Simulation summary

- NiAs-type CuSn, Al replacing Sn (Al_Sn), substitution level 1/16: AM05 density of states within about 0.4 eV of the Fermi energy 0.298 states/eV per atom
- Ta-Rh-Pt compound Ta5RhPt4 (P4/mmm), (101) surface, 11.1 Å slab: DFT-HSE06 work function φ 4.56 eV
- Ti-Pd-Sn compound Ti2Pd2Sn (R-3m), (10-11) surface, 7.4 Å slab: DFT-PBEsol work function φ 3.98 eV
- titanium zirconium tantalum selenide TiZr2TaSe8 (C2/m), Br replacing Se (Br_Se) (site 1 of 4), substitution level 1/16: DFT-r2SCAN density of states within about 0.4 eV of the Fermi energy 0.294 states/eV per atom
- La4H3FCl8 (Imm2): HSE06+D3 average volume per atom 23.6 Å3/atom
- Al4CdSSb4 (R3m), (11-20) surface, 8.7 Å slab: DFT-HSE06 ionization energy 5.45 eV
- Nb-Pt-Ga compound Nb2PtGa3 (P63/mmc), neutral Pt-site vacancy (V_Pt), pure-element reservoirs, 36-atom supercell: DFT (LDA) (remark: doubtful: it includes the strain energy of another functional's geometry) defect formation enthalpy ΔHf 2.46 eV
- γ′-AlPt3, Ti replacing Pt (Ti_Pt), doped with 16.7% titanium: MS-PBEl density of states within about 0.4 eV of the Fermi energy 0.685 states/eV per atom
- Sc12CuIn3 (P4/mmm): DFT-PBEsol largest on-site spin moment 0.411 μB
- monoclinic barium orthotitanate, Lu replacing Ba (Lu_Ba) (8-fold site), substitution level 1/8: DFT-PBEsol net magnetic moment of the simulation cell (spin only) 1 μB, largest on-site spin moment 0.257 μB
- ordered Cd0.5Hg0.5O (Pmmn): MACE-MPA-0 (machine-learned potential) (remark: doubtful: it includes the strain energy of another functional's geometry) enthalpy of mixing ΔH_mix from the Pnma end members HgO and CdO 78.44 meV atom⁻¹
- Cu2GeS2Te2Zn (Fmm2), neutral Zn on the Te site (Zn_Te), pure-element reservoirs, 32-atom supercell: r2SCAN+SOC (remark: doubtful: it includes the strain energy of another functional's geometry) defect formation enthalpy ΔHf 1.49 eV
- Fe-Ir-Pt compound FeIrPt6 (I4/mmm): DFT-HSE06 net magnetization 0.68 μ_B/atom
- AsBaSb (P3m1): DFT-HSE06 calculated energy band gap 0.00 eV
- AlB2-type vanadium diboride, Te replacing B (Te_B), doped with 6.25% tellurium: WC density of states within about 0.4 eV of the Fermi energy 0.580 states/eV per atom
- Hf-Zr compound HfZr2 (P-62m), Mn replacing Zr (Mn_Zr) (next to 6 Hf and 6 Zr), substitution level 1/24: DFT-PBEsol density of states within about 0.4 eV of the Fermi energy 1.083 states/eV per atom, spin polarisation near the Fermi level 1.89 %, net magnetic moment of the simulation cell (spin only) 4.235 μB, largest on-site spin moment 3.675 μB
- Pd-Al compound Pd6Al5 (Immm), (001) surface, 19.3 Å slab: r2SCAN+rVV10+SOC density of states within about 0.2 eV of the Fermi energy 0.369 states/eV per atom
- Bi5SbS3Te6, sheet: DFT-PBEsol (remark: doubtful) CBM depth below vacuum 4.49 eV
- hafnium triselenide (P21/m), Cu replacing Se (Cu_Se) (site 1 of 3), substitution level 1/24: MACE-MPA-0+D3(BJ) (machine-learned potential) energy of substitution 1.33 eV
- B2 cobalt aluminide (Pm-3m): PET-OMat-S (machine-learned potential) average volume per atom 11.6 Å3/atom
- Mg-Ru compound Mg3Ru (I4/mmm), (100) surface, 4.1 Å slab: HISS density of states within about 0.2 eV of the Fermi energy 0.555 states/eV per atom
- PdAg3 (Pmmn): BLYP average volume per atom 18.6 Å3/atom
- Ta-Ir-Rh compound Ta3IrRh2 (P4/mmm), neutral Rh on the Ta site (Rh_Ta) (next to 8 Rh and 4 Ta), 24 atoms/cell: r2SCAN+SOC density of states within about 0.4 eV of the Fermi energy 0.725 states/eV per atom
- Cs2VBr6 (Fm-3m), Te substituting for Br, 1 in 24: DFT-r2SCAN net magnetic moment of the simulation cell (spin only) 3 μB
- hafnium cobalt nickel silicide Hf2Co3NiSi4 (P-4m2), Mo replacing Hf (Mo_Hf), substitution level 1/8: MACE-MPA-0 (machine-learned potential) energy of substitution 2.39 eV
- Ti-Ni-Cu compound Ti2Ni3Cu3 (R32): DFT-PBEsol single-crystal elastic constant C33 266.9 GPa, single-crystal elastic constant C44 67.60 GPa, Hill-averaged Poisson ratio 0.355, polycrystalline longitudinal sound velocity 5.716 km s⁻¹, polycrystalline shear wave velocity 2.713 km s⁻¹, Debye temperature ΘD from the average sound velocity 396.5 K
- Co-Cu-Al compound Co3CuAl2 (P4mm), (110) surface, 5.9 Å slab: DFT-r2SCAN density of states within about 0.2 eV of the Fermi energy 0.621 states/eV per atom, spin polarisation near the Fermi level -52.08 %, largest on-site spin moment 1.753 μB
- Pt-Ga-Bi compound Pt5GaBi (P4/mmm), Sb replacing Bi (Sb_Bi), substitution level 1/4: DFT-r2SCAN density of states within about 0.4 eV of the Fermi energy 0.342 states/eV per atom
- B2MnO6Ti (R-3), neutral H interstitial defect (H_i), 40 atoms/cell: BEEF-vdW net magnetic moment of the simulation cell (spin only) 21 μB, largest on-site spin moment 4.491 μB
- Ti-Pt-Al compound TiPt2Al, thin (110)-oriented layer, film thickness ~8 Å: HSE12s calculated energy band gap 0.00 eV
- Ti5NbCo4 (P4/mmm): PET-OMat-S (machine-learned potential) average volume per atom 14.1 Å3/atom
- barium zirconium phosphide BaZrP2 (R-3m), (11-20) surface, 5.9 Å slab: DFT-r2SCAN density of states within about 0.2 eV of the Fermi energy 0.496 states/eV per atom